Formula	Case	Theory	Remark	¹⁷O C_Q [MHz]
amorphous InGaZnO4 (a-InGaZnO4)	O atom (bonded to 3 In and 1 Ga; 3.43 Å from the defect) at interstitial H (charge -1; as a hydroxyl; nearest metals Ga at 2.2 Å, Ga at 2.5 Å, Ga at 2.7 Å, Zn at 2.8 Å and In at 3.0 Å)	LAK on r2SCAN geometries	such values missed their lab check; a learned potential made the glass; metals trap two of the electrons, and in HSE06 such forms are almost never as stable as charge +1; includes a lasting rearrangement of the glass	-2.45